Calculated properties

We ran r²SCAN+rVV10 on Pd_Pt (q = 0) in MgZrPtPd (F4̄3m, #216) (calculated in a cell of 32 atoms) and found that its DOS within ~0.4 eV of EF is 0.565 states/eV per atom.
We ran AM05 on Cl_C in YRu₂Zn₂C (P4/mmm, #123) (1 out of 4) and found that its DOS within ~0.4 eV of EF is 0.451 states/eV per atom.
We ran r²SCAN+SOC on V_Mg (q = 0) (8-fold site) in Mg₃ZrCu₄ (R3̄m, #166) (calculated in a cell of 32 atoms) and found that its DOS within ~0.4 eV of EF is 0.461 states/eV per atom.
We ran r²SCAN on Sn_Al (site 2 of 2) in Sr₃LaTaAl₃O₁₂ (Amm2, #38) (1 out of 6) and found that its DOS within ~0.4 eV of EF is 0.323 states/eV per atom.
We ran rev-vdW-DF2 on Cᵢ (q = 0) in Cr₈Ru (I4/mmm, #139) (calculated in a cell of 27 atoms) and found that its DOS within ~0.4 eV of EF is 1.038 states/eV per atom.
When As substituting for Ge in Ca3PdAl3Ge2 (P31m) (1 in 6) is calculated with r²SCAN, the DOS within ~0.4 eV of EF is 0.293 states/eV per atom.
We ran TM on LaScZnIn (P4₂/mmc, #131) and found that its DOS within ~0.4 eV of EF is 0.880 states/eV per atom.
When La2BiO2 (I4/mmm) is calculated with optB88-vdW, the DOS within ~0.4 eV of EF is 0.180 states/eV per atom.
When Ta₉V₃Nb₂ (P1, #1) is calculated with r²SCAN+SOC, the DOS within ~0.4 eV of EF is 1.391 states/eV per atom.
We ran HSE06 on Nb₃V₂CN₄ (P3m1, #156) and found that its DOS within ~0.4 eV of EF is 0.280 states/eV per atom.
When Cl_C in YMnC₂ (P6₃/mmc, #194) (1 out of 16) is calculated with SCAN+rVV10, the DOS within ~0.4 eV of EF is 0.319 states/eV per atom, the spin polarization near the Fermi level is 16.09 %, the total magnetic moment per cell is 21.62 μB and the maximum atom-resolved spin moment is 3.095 μB.
When Mo₅Ir₄Rh (P4/mmm, #123) is calculated with vdW-DF3-opt1, the DOS within ~0.4 eV of EF is 0.644 states/eV per atom.